Calculated properties

an interstitial O2 molecule in amorphous InGaZnO4 (cooled at 270 K/ps) by HISS (remark: a learned potential made the glass; not checked against measurements, and a related check on crystals missed) -> standard deviation over sites beside voids of the effective correlation energy U 0.41 eV